aqueous cleavage of the Si-Ge bond of Si(OH)2-Ge on an edge of a ten-atom cage cut from silicon and capped with H, as on a (100) face, with Si elsewhere (a cluster model of SiGe) by OH⁻, 1 M etchant, 3 more waters treated explicitly, associative channel
functional: ωB97M-V/C-PCM//B3LYP-D4
remark: this method missed its lab check; ωB97M-V's barriers for Ge and SiGe are far above those from measured etch rates
activation free energy at 25 °C (largest rise from the reactants or any earlier minimum): 53.6 kJ/mol
base-10 logarithm of the per-bond Eyring rate in s⁻¹ at 25 °C and an etchant concentration of 1 mol L⁻¹: 3.4

Si-C bond of SiF$_3$-C$_6$H$_5$ cleaved by water in aqueous solution (a cluster model of an as-made or plasma-treated low-k film), 3 additional explicit water molecules, pure water, associative pathway, not the lowest one found
functional: r2SCAN-D4/SMD//B3LYP-D4
remark: this method missed its lab check
activation free energy at 25 °C (largest rise from the reactants or any earlier minimum): 100.4 kJ/mol

the aqueous cleavage of the Ge-O bond of Ge(OH)3-OSiH3 (a cluster model of SiGe's oxide) by F⁻, 2 further explicit waters, etchant at 1 mol/L, associative path
functional: LC-ωPBE-D3(BJ)/SMD//B3LYP-D4
remark: this method missed its lab check
activation free energy at 25 °C (largest rise from the reactants or any earlier minimum): 55.9 kJ/mol
base-10 logarithm of the per-bond Eyring rate in s⁻¹ at 25 °C and an etchant concentration of 1 mol L⁻¹: 3.0

Si–O bond scission by water in the low-k SiOCH cluster model Si(CH$_3$)(OH)$_2$–OSiH$_3$ under aqueous conditions, no further explicit waters, etchant at 1 mol/L, associative path
functional: DLPNO-CCSD(T)/CBS//B3LYP-D4 plus ωB97M-V/SMD solvation
remark: this method missed its lab check
activation free energy at 25 °C (largest rise from the reactants or any earlier minimum): 159.6 kJ/mol
log₁₀(k$_{TST}$/s⁻¹) per bond (pure H₂O, 25 °C): -15.2

the aqueous cleavage of the Ge-Si bond of Ge(OH)3-SiH3 (a cluster model of SiGe) by HF with H3O⁺, 3 further explicit waters, etchant at 1 mol/L, its parts already together, an alternative to the lowest path found, associative path
functional: r2SCAN-D4/SMD//B3LYP-D4
remark: this method missed its lab check; ωB97M-V's barriers for Ge and SiGe are far above those from measured etch rates
activation free energy at 25 °C (largest rise from the reactants or any earlier minimum): 190.7 kJ/mol

aqueous Hf-O scission with H$_2$PO$_4$⁻ as the etching species (Hf(OH)$_3$-OHf(OH)$_3$ cluster for HfO$_2$), 3 additional explicit water molecules, 1 M etchant, pathway in which the metal first binds the incoming group
functional: PBE0-D3(BJ)/SMD//B3LYP-D4
remark: this method missed its lab check; the metal has fewer neighbors than in many solids, so may react far more easily than its film; the metal may hold too few waters; ωB97M-V's barriers on metals are below measured ones; forms with a further bridge, which can be much lower, were left out
activation free energy at 25 °C (largest rise from the reactants or any earlier minimum): 37.9 kJ/mol
base-10 logarithm of the per-bond Eyring rate in s⁻¹ at 25 °C and an etchant concentration of 1 mol L⁻¹: 6.2

aqueous MoO$_2$(OH)-OMoO$_2$OH + HF reaction (Mo–O cleavage, MoO$_3$ cluster model), 3 additional explicit water molecules, 1 M etchant, pathway in which the metal first binds the incoming group
functional: LC-ωPBE-D3(BJ)/SMD//B3LYP-D4
remark: this method missed its lab check; the metal has fewer neighbors than in many solids, so may react far more easily than its film; the metal may hold too few waters; ωB97M-V's barriers on metals are below measured ones; forms with a further bridge, which can be much lower, were left out
activation free energy at 25 °C (largest rise from the reactants or any earlier minimum): 38.2 kJ/mol
base-10 logarithm of the per-bond Eyring rate in s⁻¹ at 25 °C and an etchant concentration of 1 mol L⁻¹: 6.1

aqueous reaction in which the HO$_2$⁻ anion oxidizes the silicon–germanium bond of the SiGe model cluster SiH$_2$(GeH$_3$)-GeH$_3$, 4 additional explicit water molecules, 1 M etchant, stepwise oxidation
functional: PBE0-D3(BJ)/SMD//B3LYP-D4
remark: this method missed its lab check; ωB97M-V's barriers for Ge and SiGe are far above those from measured etch rates
activation free energy at 25 °C (largest rise from the reactants or any earlier minimum): 43.6 kJ/mol
base-10 logarithm of the per-bond Eyring rate in s⁻¹ at 25 °C and an etchant concentration of 1 mol L⁻¹: 5.2